Calculated properties

Formula  Symmetry  Case  Functional  εzz (z normal to the (0001) plane) [%]
TiS2  No. 164  +2% biaxial strain parallel to (0001)  PBE+D3(BJ)  -0.763